Relaxed structures from a DFT study of Ba on Y's site in YAl3N4 (Cm)

They can include metastable forms and reference structures, such as a clean host or a free molecule. Learned potentials proposed many of the starting structures, and made any amorphous part.

A periodic cell (Al54BaN72Y17, charge +1), relaxed in r2SCAN:
144
Lattice="-6.4205 -3.2708 -10.0826 -5.9223 -11.4476 0.0128 -11.8446 6.5415 0.0256" pbc="T T T"
Y -12.378 -4.894 -10.068
Y -12.317 -11.462 -10.044
Ba -6.835 -3.085 -9.959
Y -18.231 0.1 -10.041
N -12.164 -9.819 -8.735
N -18.079 -8.164 -8.729
N -12.166 -6.528 -8.731
N -18.088 -4.877 -8.734
N -12.165 -3.255 -8.733
N -18.095 -1.572 -8.734
N -12.163 0.014 -8.74
N -15.41 -9.811 -8.606
N -21.306 -8.167 -8.554
N -9.503 -8.166 -8.619
N -15.42 -6.531 -8.609
N -21.328 -4.891 -8.582
N -9.473 -4.891 -8.648
N -15.427 -3.251 -8.615
N -9.455 -1.636 -8.649
N -15.418 0.02 -8.608
N -18.053 1.689 -8.626
N -12.077 -13.02 -8.504
Al -10.455 -9.801 -7.989
Al -16.381 -8.167 -7.991
Al -10.465 -6.537 -7.993
Al -16.386 -4.89 -7.994
Al -10.465 -3.268 -8.001
Al -16.39 -1.607 -7.985
Al -10.467 0.02 -7.999
Al -22.167 -6.541 -7.884
Al -16.342 1.664 -7.943
Al -13.653 -9.792 -7.621
Al -19.547 -8.174 -7.606
Al -13.657 -6.528 -7.624
Al -19.556 -4.879 -7.614
Al -7.722 -4.907 -7.583
Al -13.657 -3.257 -7.622
Al -19.572 -1.612 -7.619
Al -13.647 0.011 -7.622
Al -7.762 -1.602 -7.526
N -13.521 -11.42 -6.611
N -13.532 -8.164 -6.644
N -19.458 -6.523 -6.642
N -7.606 -6.532 -6.632
N -13.535 -4.893 -6.641
N -7.606 -3.255 -6.626
N -19.451 -3.244 -6.633
N -13.528 -1.624 -6.643
N -13.521 1.641 -6.638
N -11.034 -9.799 -6.121
N -16.954 -8.172 -6.123
N -11.027 -6.531 -6.124
N -16.962 -4.894 -6.125
N -11.024 -3.267 -6.133
N -16.953 -1.619 -6.116
N -5.069 -1.618 -6.059
N -11.021 -0.001 -6.131
N -16.936 1.65 -6.064
Al -11.903 -11.434 -5.576
Al -11.927 -8.163 -5.613
Al -17.835 -6.537 -5.624
Al -11.925 -4.9 -5.61
Al -17.838 -3.252 -5.615
Al -5.98 -3.262 -5.582
Al -11.919 -1.634 -5.613
Al -17.831 0.011 -5.578
Al -11.912 1.637 -5.615
Y -9.105 -9.811 -5.046
Y -15.034 -8.167 -5.027
Y -20.901 -6.558 -4.974
Y -9.109 -6.553 -5.022
Y -15.039 -4.903 -5.028
Y -9.117 -3.284 -5.012
Y -15.026 -1.641 -5.025
Y -9.111 0.003 -5.016
Y -15 1.624 -5.003
N -9 -11.438 -3.671
N -8.993 -8.195 -3.672
N -14.927 -6.536 -3.677
N -8.993 -4.924 -3.674
N -14.919 -3.274 -3.67
N -8.994 -1.642 -3.683
N -14.91 -0.018 -3.662
N -8.995 1.645 -3.69
N -12.255 -8.165 -3.576
N -18.171 -6.551 -3.595
N -6.318 -6.549 -3.571
N -12.244 -4.907 -3.568
N -18.16 -3.268 -3.577
N -6.332 -3.279 -3.571
N -12.241 -1.646 -3.572
N -6.334 0.005 -3.575
N -12.24 1.626 -3.579
N -14.906 3.255 -3.643
Al -7.273 -8.182 -2.953
Al -19.076 -4.912 -3.033
Al -13.226 -6.528 -2.937
Al -7.286 -4.919 -2.939
Al -13.214 -3.278 -2.932
Al -7.292 -1.64 -2.94
Al -13.198 -0.015 -2.935
Al -7.295 1.647 -2.949
Al -13.186 3.252 -2.933
Al -10.508 -8.162 -2.601
Al -16.403 -6.52 -2.553
Al -10.483 -4.912 -2.575
Al -4.577 -3.299 -2.606
Al -10.482 -1.642 -2.578
Al -16.394 -0.011 -2.558
Al -4.59 -0.008 -2.603
Al -10.479 1.637 -2.583
Al -16.393 -3.292 -2.549
N -10.417 -9.806 -1.608
N -10.351 -6.551 -1.586
N -16.343 -4.911 -1.565
N -4.425 -4.915 -1.599
N -10.36 -3.279 -1.59
N -4.481 -1.659 -1.621
N -16.287 -1.641 -1.56
N -10.36 -0.003 -1.606
N -10.369 3.269 -1.603
N -2.128 -0.044 -1.313
N -7.828 -8.192 -1.076
N -13.799 -6.532 -1.073
N -7.844 -4.908 -1.075
N -13.797 -3.283 -1.066
N -7.867 -1.633 -1.084
N -13.765 -0.008 -1.069
N -7.875 1.641 -1.093
N -13.745 3.258 -1.063
Al -8.835 -9.732 -0.618
Al -8.731 -6.537 -0.564
Al -8.745 -3.273 -0.566
Al -2.886 -1.731 -0.615
Al -14.651 -1.638 -0.556
Al -8.752 0.004 -0.577
Al -14.646 1.624 -0.554
Al -8.747 3.281 -0.579
Al -14.728 -4.908 -0.546
Y -11.868 -6.524 0.01
Y -5.917 -4.899 0.012
Y -11.864 -3.252 0.016
Y -11.838 0.042 0.017
Y -5.975 1.65 0.011

A periodic cell (Al27BaN36Y8, charge +1), relaxed in r2SCAN with forces of up to 0.11 eV/Å left:
72
Lattice="0 -9.8123 0 9.1326 0 5.0285 -8.6343 -4.9061 5.0669" pbc="T T T"
Y -0.005 -3.371 0.02
Ba -0.012 -0.357 0.034
N 0.138 -5.02 1.32
N 0.141 -8.269 1.379
N 0.181 -1.879 1.645
Al 1.85 -8.202 2.083
Al 1.844 -4.949 2.07
Al 1.975 -1.679 2.177
Al -1.342 -4.957 2.44
Al -1.353 -8.196 2.452
Al -1.433 -1.656 2.527
N 4.689 -8.173 3.407
N -1.226 -6.568 3.442
N 4.705 -4.912 3.426
N -1.208 -3.312 3.429
N 4.667 -1.634 3.391
N -1.226 -9.834 3.45
N 1.272 -4.909 3.934
N -4.636 -13.055 3.955
N 1.325 -11.447 4.019
N -4.641 -9.781 3.967
N 1.278 -8.187 3.955
N -4.664 -6.513 3.952
Al 6.303 -8.133 4.431
Al 6.281 -1.632 4.401
Al -5.528 -11.421 4.466
Al 0.399 -9.811 4.487
Al -5.534 -8.152 4.475
Al 0.388 -6.545 4.455
Al -5.517 -4.869 4.467
Al 6.318 -4.899 4.453
Al 0.411 -3.267 4.467
Y -2.707 -13.062 5.038
Y 3.208 -8.138 5.026
Y -2.732 -6.542 5.035
Y 3.201 -4.868 5.026
Y 3.25 -11.388 5.077
Y -2.719 -9.792 5.07
N -2.577 -11.438 6.4
N 3.349 -9.741 6.408
N -2.567 -8.156 6.411
N 3.35 -6.504 6.377
N -2.589 -4.891 6.357
N 3.365 -3.234 6.377
N -5.825 -11.469 6.507
N 0.092 -9.779 6.515
N -5.812 -8.209 6.522
N 6.025 -8.157 6.482
N 0.094 -6.517 6.492
N -5.832 -4.931 6.512
N 6.023 -4.89 6.496
N 0.088 -3.233 6.482
N 6.028 -1.603 6.473
Al -0.871 -11.413 7.137
Al 5.055 -9.763 7.132
Al -0.862 -8.145 7.136
Al 5.057 -6.521 7.115
Al -0.865 -4.868 7.067
Al 5.062 -3.264 7.118
Al 1.851 -13.011 7.444
Al 1.851 -6.529 7.45
Al -4.067 -11.446 7.494
Al 1.854 -9.768 7.496
Al -4.052 -8.197 7.502
Al -4.05 -4.895 7.485
N 2.012 -4.836 8.361
N 1.992 -11.405 8.458
N 1.965 -8.123 8.497
N -1.518 -4.852 8.873
N -1.424 -11.419 9.005
N -1.424 -8.145 9.016
Y 0.511 -11.588 10.079

A periodic cell (Al27BaN36Y8, charge +1), relaxed in HSE06 with forces of up to 0.23 eV/Å left:
72
Lattice="0 -9.8123 0 9.1326 0 5.0285 -8.6343 -4.9061 5.0669" pbc="T T T"
N 0.146 -4.909 1.298
N 0.211 -8.229 1.436
N 0.233 -1.607 1.485
Al 1.925 -8.197 2.127
Al 1.849 -4.908 2.076
Al 1.962 -1.61 2.15
Al -1.327 -4.91 2.434
Al -1.319 -8.16 2.516
Al -1.334 -1.657 2.537
N 4.647 -8.149 3.422
N -1.21 -6.529 3.446
N 4.73 -4.906 3.43
N -1.203 -3.287 3.448
N 4.64 -1.657 3.418
N -1.214 -9.813 3.455
N 1.292 -4.905 3.941
N 1.307 -11.444 4.002
N -4.606 -9.809 3.972
N 1.299 -8.178 3.991
N -4.646 -6.531 3.975
N -4.647 -3.276 3.974
Al 6.227 -8.064 4.416
Al 6.22 -1.734 4.407
Al -5.515 -11.443 4.466
Al 0.415 -9.81 4.493
Al -5.514 -8.177 4.466
Al 0.414 -6.542 4.467
Al -5.603 -4.904 4.502
Al 6.347 -4.901 4.457
Al 0.42 -3.269 4.473
Y -2.722 -6.535 5.049
Y 3.22 -4.905 5.034
Y -2.725 -3.278 5.049
Y -8.584 -11.516 5.088
Y 3.205 -11.447 5.094
Y -2.695 -9.812 5.081
Y 3.2 -8.179 5.084
Y -8.585 -8.127 5.09
Ba 8.622 -9.887 5.153
N -2.564 -11.467 6.402
N 3.377 -9.809 6.416
N -2.564 -8.16 6.405
N 3.36 -6.524 6.398
N -2.571 -4.906 6.403
N 3.36 -3.292 6.401
N -5.821 -11.441 6.516
N 0.099 -9.809 6.517
N -5.821 -8.182 6.518
N 6.068 -8.178 6.466
N 0.114 -6.536 6.494
N 6.039 -4.905 6.497
N 0.115 -3.269 6.495
N 6.072 -1.631 6.466
N -5.771 -4.902 6.562
Al -0.807 -4.901 7.009
Al -0.847 -11.452 7.135
Al 5.085 -9.806 7.13
Al -0.847 -8.166 7.132
Al 5.06 -6.521 7.135
Al 5.06 -3.292 7.136
Al -4.067 -11.428 7.49
Al 1.878 -9.812 7.509
Al -4.065 -8.197 7.49
Al 1.885 -6.51 7.531
Al -4.055 -4.901 7.515
Al 1.885 -3.306 7.535
N 1.993 -11.445 8.483
N 1.99 -8.179 8.487
N 1.918 -4.91 8.535
N -1.654 -4.887 8.778
N -1.387 -11.448 9.017
N -1.387 -8.159 9.017

A periodic cell (Al27BaN36Y8, charge +1), relaxed in HSE06 with forces of up to 0.10 eV/Å left:
72
Lattice="0 -9.8123 0 9.1326 0 5.0285 -8.6343 -4.9061 5.0669" pbc="T T T"
N 0.136 -4.909 1.323
N 0.162 -8.125 1.401
N 0.211 -1.856 1.629
Al 1.855 -8.166 2.097
Al 1.847 -4.912 2.078
Al 2.009 -1.649 2.172
Al -1.318 -8.142 2.48
Al -1.337 -4.918 2.456
Al -1.419 -11.471 2.554
N -1.223 -9.814 3.436
N 4.659 -8.146 3.426
N 4.718 -4.907 3.434
N 4.623 -1.652 3.417
N -1.242 -6.525 3.478
N -1.231 -3.287 3.476
N 1.28 -4.905 3.944
N -4.606 -9.801 3.966
N 1.271 -8.176 3.974
N -4.639 -6.533 3.967
N -4.623 -3.263 3.975
N 1.311 -1.639 4.004
Al 6.216 -1.711 4.422
Al -5.51 -11.434 4.47
Al 0.4 -9.809 4.475
Al -5.51 -8.175 4.47
Al 6.244 -8.073 4.45
Al 0.391 -6.54 4.463
Al -5.557 -4.895 4.464
Al 6.327 -4.903 4.458
Al 0.409 -3.272 4.475
Y 3.211 -4.899 5.031
Y -2.723 -13.093 5.092
Y -8.602 -11.487 5.062
Y 3.207 -11.436 5.104
Y -2.696 -9.796 5.07
Y 3.184 -8.171 5.054
Y -2.736 -6.522 5.077
Ba 8.906 -0.19 5.132
N -2.565 -11.444 6.398
N 3.374 -9.785 6.404
N -2.563 -8.158 6.404
N 3.374 -6.532 6.371
N 3.379 -3.281 6.387
N -5.816 -11.436 6.514
N 0.104 -9.801 6.513
N -5.796 -8.192 6.523
N 6.049 -8.165 6.471
N 0.12 -6.532 6.505
N -5.815 -4.911 6.539
N -2.559 -4.904 6.467
N 6.042 -4.902 6.497
N 0.118 -3.261 6.497
N 6.05 -1.627 6.471
Al -0.787 -4.895 7.04
Al -0.852 -11.438 7.135
Al 5.078 -9.781 7.125
Al -0.85 -8.162 7.125
Al 5.067 -6.526 7.127
Al 5.067 -3.296 7.136
Al -4.068 -11.428 7.491
Al 1.886 -9.802 7.503
Al -4.055 -8.205 7.499
Al 1.908 -6.52 7.499
Al -4.079 -4.888 7.527
Al 1.904 -3.277 7.51
N 2.013 -11.437 8.47
N 1.997 -8.165 8.491
N 1.999 -4.896 8.457
N -1.66 -4.881 8.811
N -1.41 -11.436 9.007
N -1.423 -8.154 9.006
Y 0.505 -8.212 10.077

A periodic cell (Al27BaN36Y8, net moment 1 μB), relaxed in HSE06 with forces of up to 0.12 eV/Å left:
72
Lattice="0 -9.8123 0 9.1326 0 5.0285 -8.6343 -4.9061 5.0669" pbc="T T T"
Ba -0.082 -0.244 0.067
N 0.142 -4.945 1.299
N 0.172 -8.15 1.392
N 0.216 -1.916 1.633
Al 1.867 -8.182 2.087
Al 1.85 -4.929 2.06
Al 2.011 -1.669 2.172
Al -1.323 -4.932 2.441
Al -1.316 -8.167 2.453
Al -1.411 -1.666 2.524
N -1.206 -9.832 3.432
N 4.663 -8.146 3.397
N -1.218 -6.544 3.448
N 4.716 -4.907 3.423
N -1.209 -3.3 3.45
N 4.64 -1.656 3.389
N -4.638 -6.542 3.942
N 1.283 -4.909 3.931
N -4.612 -9.799 3.966
N 1.285 -8.181 3.971
N -4.622 -3.254 3.951
N 1.334 -1.642 4.021
Al 6.285 -8.158 4.407
Al -5.528 -4.894 4.444
Al 6.325 -4.908 4.446
Al 6.266 -1.629 4.379
Al -5.513 -11.436 4.457
Al 0.414 -9.816 4.476
Al -5.514 -8.171 4.462
Al 0.396 -6.543 4.464
Al 0.412 -3.275 4.482
Y -2.714 -13.066 5.041
Y 3.21 -8.174 5.027
Y -2.727 -6.55 5.027
Y 3.213 -4.896 5.015
Y 3.248 -11.423 5.081
Y -2.692 -9.798 5.056
N 3.372 -6.538 6.346
N -2.595 -4.905 6.325
N -2.563 -11.434 6.389
N 3.378 -9.778 6.401
N -2.554 -8.167 6.394
N 3.381 -3.269 6.358
N -5.809 -11.446 6.499
N 0.107 -9.799 6.512
N -5.786 -8.207 6.513
N 6.043 -8.17 6.485
N 0.102 -6.525 6.502
N -5.814 -4.927 6.529
N 6.039 -4.903 6.492
N 0.096 -3.263 6.497
N 6.044 -1.627 6.482
Al -0.858 -11.438 7.132
Al 5.082 -9.782 7.126
Al -0.849 -8.154 7.124
Al 5.067 -6.541 7.104
Al -0.896 -4.889 7.097
Al 5.068 -3.281 7.114
Al -4.057 -11.433 7.486
Al 1.885 -9.796 7.49
Al -4.039 -8.203 7.49
Al 1.898 -6.512 7.469
Al -4.013 -4.893 7.505
Al 1.896 -3.27 7.476
N 2.058 -4.882 8.399
N 2.011 -11.433 8.456
N 1.995 -8.153 8.481
N -1.623 -4.883 8.873
N -1.418 -11.44 9
N -1.427 -8.153 9.002
Y 0.52 -11.524 10.072
Y 0.499 -8.23 10.066

A periodic cell (Al27BaN36Y8, charge -1), relaxed in HSE06 with forces of up to 0.20 eV/Å left:
72
Lattice="0 -9.8123 0 9.1326 0 5.0285 -8.6343 -4.9061 5.0669" pbc="T T T"
N 0.136 -4.908 1.321
N 0.199 -8.025 1.474
N 0.198 -1.792 1.474
Al 1.893 -8.162 2.11
Al 1.841 -4.905 2.065
Al 1.892 -1.649 2.109
Al -1.306 -8.148 2.48
Al -1.319 -4.909 2.461
Al -1.307 -1.669 2.482
N -1.204 -9.814 3.439
N 4.646 -8.138 3.398
N 4.716 -4.908 3.434
N 4.646 -1.68 3.399
N -1.225 -6.521 3.478
N -1.226 -3.297 3.478
N -4.625 -6.559 3.946
N 1.289 -4.904 3.946
N -4.625 -3.252 3.946
N 1.297 -11.446 4.01
N -4.607 -9.811 3.963
N 1.297 -8.175 4.011
Al 6.266 -8.162 4.407
Al 6.266 -1.649 4.407
Al -5.513 -11.441 4.467
Al 0.408 -9.812 4.479
Al -5.515 -8.183 4.466
Al 0.397 -6.539 4.477
Al -5.515 -4.906 4.453
Al 6.331 -4.906 4.457
Al 0.397 -3.272 4.477
Y -2.731 -13.062 5.044
Y 3.216 -11.439 5.047
Ba 9.033 -9.813 5.006
Y 3.218 -8.189 5.046
Y -2.731 -6.565 5.044
Y 3.217 -4.908 5.032
Y -8.614 -11.471 5.072
Y -2.687 -9.815 5.055
Y -8.615 -8.156 5.071
N 3.389 -6.558 6.343
N -2.602 -4.908 6.309
N 3.39 -3.259 6.344
N -2.556 -11.437 6.403
N 3.383 -9.814 6.399
N -2.557 -8.191 6.402
N -5.791 -11.424 6.506
N 0.109 -9.811 6.527
N -5.791 -8.2 6.505
N 6.051 -8.177 6.49
N 0.1 -6.533 6.52
N -5.794 -4.906 6.536
N 6.04 -4.907 6.498
N 0.1 -3.28 6.521
N 6.052 -1.636 6.49
Al -0.854 -11.453 7.144
Al 5.093 -9.813 7.119
Al -0.855 -8.171 7.143
Al 5.077 -6.546 7.111
Al -0.919 -4.907 7.1
Al 5.078 -3.268 7.111
Al -4.056 -11.425 7.491
Al 1.891 -9.815 7.498
Al -4.056 -8.204 7.491
Al 1.914 -6.535 7.476
Al -3.992 -4.909 7.527
Al 1.915 -3.281 7.477
N 2.124 -4.909 8.359
N 2.012 -11.453 8.471
N 2.011 -8.175 8.469
N -1.712 -4.905 8.851
N -1.424 -11.455 9.012
N -1.425 -8.168 9.011

A periodic cell (Al27BaN36Y8, net moment 1 μB), relaxed in HSE06:
72
Lattice="0 -9.8123 0 9.1326 0 5.0285 -8.6343 -4.9061 5.0669" pbc="T T T"
N 0.144 -4.906 1.329
N 0.205 -8.044 1.459
N 0.204 -1.766 1.456
Al 1.893 -8.162 2.108
Al 1.851 -4.906 2.072
Al 1.891 -1.65 2.107
Al -1.294 -8.142 2.493
Al -1.316 -4.908 2.462
Al -1.294 -1.675 2.492
N -1.201 -9.814 3.431
N 4.655 -8.155 3.408
N 4.73 -4.91 3.433
N 4.655 -1.665 3.408
N -1.228 -6.521 3.485
N -1.229 -3.296 3.485
N 1.293 -4.905 3.947
N 1.299 -11.445 3.998
N -4.591 -9.812 3.956
N 1.301 -8.177 3.999
N -4.62 -6.546 3.957
N -4.622 -3.267 3.957
Al 6.236 -8.086 4.429
Al 6.237 -1.727 4.428
Al -5.5 -11.442 4.464
Al 0.413 -9.812 4.474
Al -5.499 -8.184 4.463
Al 0.409 -6.543 4.466
Al -5.544 -4.908 4.469
Al 6.343 -4.907 4.458
Al 0.409 -3.269 4.465
Ba 8.889 -9.808 5.04
Y 3.223 -4.909 5.027
Y -2.728 -13.082 5.068
Y -8.596 -11.459 5.069
Y 3.207 -11.444 5.058
Y -2.677 -9.815 5.054
Y -8.595 -8.166 5.068
Y 3.209 -8.187 5.059
Y -2.727 -6.548 5.069
N -2.55 -11.448 6.4
N 3.39 -9.816 6.396
N -2.551 -8.183 6.4
N 3.393 -6.543 6.361
N -2.574 -4.909 6.414
N 3.392 -3.274 6.36
N -5.788 -11.429 6.509
N 0.113 -9.813 6.52
N -5.789 -8.196 6.508
N 6.064 -8.177 6.463
N 0.122 -6.54 6.506
N -5.794 -4.907 6.538
N 6.05 -4.907 6.495
N 0.123 -3.275 6.507
N 6.065 -1.638 6.465
Al -0.817 -4.908 7.02
Al -0.841 -11.451 7.136
Al 5.099 -9.814 7.114
Al -0.842 -8.176 7.135
Al 5.083 -6.533 7.12
Al 5.082 -3.281 7.12
Al -4.053 -11.426 7.485
Al 1.899 -9.816 7.498
Al -4.053 -8.206 7.485
Al 1.924 -6.533 7.497
Al -4.076 -4.91 7.507
Al 1.924 -3.288 7.498
N 2.052 -4.911 8.424
N 2.023 -11.451 8.47
N 2.023 -8.181 8.469
N -1.713 -4.907 8.782
N -1.409 -11.454 9.008
N -1.408 -8.171 9.007

A periodic cell (Al27BaN36Y8, charge +1), relaxed in DD-RSH-CAM with forces of up to 0.16 eV/Å left:
72
Lattice="0 -9.8123 0 9.1326 0 5.0285 -8.6343 -4.9061 5.0669" pbc="T T T"
N 0.142 -4.943 1.312
N 0.156 -8.242 1.362
N 0.247 -1.675 1.531
Al 1.849 -8.201 2.081
Al 1.844 -4.926 2.081
Al 2.006 -1.613 2.158
Al -1.328 -4.933 2.444
Al -1.299 -8.164 2.482
Al -1.362 -1.666 2.569
N 4.684 -8.143 3.439
N 4.723 -4.896 3.433
N 4.646 -1.634 3.424
N -1.22 -9.826 3.452
N -1.224 -6.541 3.462
N -1.204 -3.297 3.453
N 1.29 -4.91 3.946
N -4.61 -9.8 3.966
N 1.273 -8.183 3.959
N -4.652 -6.53 3.973
N -4.639 -3.27 3.977
N 1.313 -1.636 3.991
Al 6.208 -1.728 4.422
Al -5.515 -11.437 4.464
Al 0.403 -9.811 4.481
Al -5.516 -8.173 4.464
Al 6.258 -8.035 4.454
Al 0.399 -6.544 4.46
Al -5.592 -4.896 4.49
Al 6.336 -4.892 4.454
Al 0.421 -3.273 4.471
Y 3.216 -4.907 5.039
Y -2.72 -13.082 5.063
Y -8.59 -11.538 5.066
Y 3.199 -11.446 5.102
Y -2.702 -9.793 5.079
Y -8.593 -8.204 5.086
Y 3.182 -8.169 5.05
Y -2.732 -6.525 5.062
Ba 8.678 -0.289 5.137
N -2.566 -11.448 6.393
N 3.369 -9.79 6.4
N -2.563 -8.148 6.41
N 3.354 -6.537 6.387
N -2.554 -4.894 6.421
N 3.363 -3.289 6.397
N -5.822 -11.448 6.521
N 0.102 -9.794 6.514
N -5.813 -8.184 6.532
N 6.048 -8.168 6.476
N 0.112 -6.524 6.503
N 6.034 -4.903 6.505
N 0.118 -3.253 6.485
N 6.067 -1.627 6.47
N -5.772 -4.903 6.564
Al -0.797 -4.873 7.024
Al -0.855 -11.431 7.131
Al 5.072 -9.785 7.125
Al -0.849 -8.15 7.13
Al 5.05 -6.528 7.133
Al 5.054 -3.299 7.14
Al -4.057 -11.43 7.495
Al 1.885 -9.805 7.508
Al -4.054 -8.193 7.497
Al 1.89 -6.512 7.524
Al -4.047 -4.874 7.513
Al 1.891 -3.294 7.534
N 2.008 -11.438 8.473
N 1.987 -8.173 8.499
N 1.936 -4.903 8.518
N -1.562 -14.616 8.835
N -1.395 -11.407 9.009
N -1.396 -8.141 9.021

A periodic cell (Al27BaN36Y8, charge +1), relaxed in DD-RSH-CAM:
72
Lattice="0 -9.8123 0 9.1326 0 5.0285 -8.6343 -4.9061 5.0669" pbc="T T T"
N 0.138 -4.912 1.322
N 0.158 -8.132 1.399
N 0.201 -1.864 1.618
Al 1.849 -8.169 2.097
Al 1.844 -4.915 2.08
Al 1.997 -1.653 2.173
Al -1.317 -8.147 2.48
Al -1.332 -4.917 2.456
Al -1.419 -11.47 2.55
N -1.22 -9.818 3.437
N 4.671 -8.153 3.427
N 4.718 -4.907 3.439
N 4.639 -1.648 3.419
N -1.235 -6.528 3.473
N -1.225 -3.286 3.472
N 1.279 -4.904 3.946
N 1.313 -11.45 4.006
N -4.609 -9.799 3.969
N 1.272 -8.177 3.972
N -4.638 -6.533 3.967
N -4.622 -3.261 3.976
Al 6.22 -1.714 4.43
Al -5.512 -11.434 4.47
Al 0.4 -9.811 4.474
Al -5.511 -8.172 4.472
Al 6.245 -8.068 4.46
Al 0.393 -6.54 4.458
Al -5.55 -4.894 4.457
Al 6.324 -4.904 4.458
Al 0.408 -3.268 4.474
Y 3.185 -8.171 5.047
Y 3.207 -4.898 5.034
Y -2.72 -13.087 5.086
Y -8.602 -11.489 5.065
Y 3.211 -11.431 5.099
Y -2.698 -9.799 5.069
Y -2.732 -6.525 5.07
Ba 8.937 -0.189 5.112
N -2.568 -11.442 6.399
N 3.369 -9.782 6.403
N -2.563 -8.16 6.402
N 3.372 -6.535 6.366
N -2.564 -4.904 6.449
N 3.378 -3.274 6.382
N -5.817 -11.44 6.524
N 0.099 -9.8 6.522
N -5.796 -8.192 6.535
N 6.042 -8.164 6.481
N 0.114 -6.53 6.508
N -5.821 -4.916 6.547
N 6.037 -4.9 6.503
N 0.111 -3.26 6.501
N 6.047 -1.626 6.476
Al -0.801 -4.893 7.031
Al -0.86 -11.436 7.138
Al 5.067 -9.779 7.127
Al -0.857 -8.16 7.126
Al 5.06 -6.525 7.127
Al 5.06 -3.294 7.137
Al -4.061 -11.43 7.497
Al 1.889 -9.801 7.505
Al -4.047 -8.203 7.501
Al 1.911 -6.519 7.497
Al -4.073 -4.892 7.519
Al 1.908 -3.273 7.507
N 2.017 -4.893 8.445
N 2.014 -11.436 8.473
N 2.002 -8.161 8.493
N -1.655 -4.879 8.827
N -1.411 -11.434 9.013
N -1.425 -8.155 9.009
Y 0.505 -8.22 10.069

A periodic cell (Al27BaN36Y8, net moment 1 μB), relaxed in DD-RSH-CAM:
72
Lattice="0 -9.8123 0 9.1326 0 5.0285 -8.6343 -4.9061 5.0669" pbc="T T T"
Ba -0.072 -0.228 0.062
N 0.142 -4.933 1.299
N 0.171 -8.138 1.394
N 0.209 -1.912 1.627
Al 1.862 -8.179 2.089
Al 1.847 -4.927 2.061
Al 2.008 -1.666 2.173
Al -1.319 -4.929 2.444
Al -1.313 -8.164 2.455
Al -1.411 -1.663 2.527
N -1.201 -9.829 3.433
N 4.666 -8.147 3.398
N -1.215 -6.54 3.45
N 4.717 -4.908 3.423
N 4.643 -1.659 3.391
N -1.204 -3.296 3.45
N -4.637 -6.543 3.942
N 1.283 -4.908 3.933
N -4.614 -9.8 3.966
N 1.285 -8.18 3.973
N -4.62 -3.255 3.951
N 1.333 -1.642 4.019
Al 6.285 -8.161 4.402
Al -5.524 -4.895 4.437
Al 6.322 -4.91 4.442
Al 6.266 -1.628 4.374
Al -5.513 -11.437 4.455
Al 0.414 -9.816 4.475
Al -5.513 -8.172 4.459
Al 0.396 -6.543 4.461
Al 0.412 -3.274 4.482
Y -2.712 -13.069 5.042
Y 3.211 -8.176 5.026
Y -2.726 -6.551 5.027
Y 3.213 -4.898 5.016
Y 3.247 -11.425 5.078
Y -2.693 -9.801 5.054
N 3.372 -6.541 6.343
N -2.596 -4.907 6.324
N -2.565 -11.436 6.388
N 3.377 -9.781 6.399
N -2.558 -8.171 6.391
N 3.381 -3.268 6.356
N -5.81 -11.445 6.504
N 0.105 -9.801 6.517
N -5.79 -8.203 6.519
N 6.041 -8.171 6.491
N 0.099 -6.527 6.506
N -5.816 -4.926 6.535
N 6.038 -4.904 6.495
N 0.093 -3.265 6.502
N 6.043 -1.627 6.49
Al -0.863 -11.44 7.133
Al 5.077 -9.782 7.126
Al -0.856 -8.156 7.12
Al 5.063 -6.543 7.103
Al -0.902 -4.893 7.099
Al 5.065 -3.281 7.114
Al -4.054 -11.435 7.487
Al 1.89 -9.801 7.49
Al -4.038 -8.203 7.491
Al 1.903 -6.515 7.468
Al -4.006 -4.896 7.508
Al 1.902 -3.273 7.477
N 2.069 -4.886 8.393
N 2.013 -11.437 8.46
N 1.999 -8.156 8.481
N -1.622 -4.886 8.877
N -1.419 -11.441 9.001
N -1.43 -8.155 8.999
Y 0.519 -11.515 10.074
Y 0.496 -8.229 10.055

A periodic cell (Al27BaN36Y8, charge -1), relaxed in DD-RSH-CAM with forces of up to 0.25 eV/Å left:
72
Lattice="0 -9.8123 0 9.1326 0 5.0285 -8.6343 -4.9061 5.0669" pbc="T T T"
N 0.136 -4.908 1.32
N 0.196 -8.024 1.473
N 0.195 -1.793 1.473
Al 1.887 -8.161 2.109
Al 1.838 -4.905 2.065
Al 1.885 -1.65 2.108
Al -1.302 -8.147 2.482
Al -1.314 -4.909 2.462
Al -1.303 -1.67 2.484
N -1.201 -9.814 3.443
N 4.65 -8.138 3.4
N 4.719 -4.908 3.433
N 4.65 -1.679 3.401
N -1.222 -6.52 3.48
N -1.223 -3.297 3.481
N -4.624 -6.559 3.945
N 1.29 -4.904 3.946
N -4.624 -3.251 3.946
N 1.297 -11.446 4.01
N -4.608 -9.811 3.963
N 1.297 -8.175 4.011
Al 6.267 -8.163 4.404
Al -5.514 -4.906 4.449
Al 6.267 -1.648 4.404
Al -5.513 -11.441 4.465
Al 0.408 -9.812 4.477
Al -5.514 -8.183 4.465
Al 0.398 -6.539 4.475
Al 6.33 -4.906 4.453
Al 0.398 -3.272 4.475
Y -2.73 -13.065 5.043
Y 3.216 -11.44 5.046
Ba 9.039 -9.813 5.001
Y 3.218 -8.188 5.044
Y -2.729 -6.562 5.043
Y 3.219 -4.908 5.03
Y -8.615 -11.471 5.073
Y -2.688 -9.816 5.056
Y -8.616 -8.156 5.072
N 3.389 -6.558 6.341
N -2.603 -4.909 6.31
N 3.389 -3.259 6.341
N -2.559 -11.438 6.401
N 3.38 -9.814 6.396
N -2.56 -8.191 6.4
N -5.792 -11.425 6.51
N 0.107 -9.811 6.531
N -5.792 -8.199 6.509
N 6.048 -8.178 6.495
N 0.098 -6.533 6.523
N -5.796 -4.906 6.54
N 6.039 -4.907 6.501
N 0.099 -3.28 6.525
N 6.05 -1.636 6.495
Al -0.859 -11.453 7.142
Al 5.086 -9.813 7.118
Al -0.86 -8.171 7.141
Al 5.073 -6.545 7.11
Al -0.924 -4.907 7.1
Al 5.074 -3.268 7.11
Al -4.052 -11.426 7.492
Al 1.895 -9.815 7.499
Al -4.053 -8.203 7.492
Al 1.92 -6.535 7.476
Al -3.988 -4.909 7.528
Al 1.921 -3.281 7.477
N 2.132 -4.909 8.355
N 2.015 -11.453 8.473
N 2.014 -8.175 8.471
N -1.714 -4.905 8.851
N -1.424 -11.455 9.01
N -1.426 -8.167 9.009
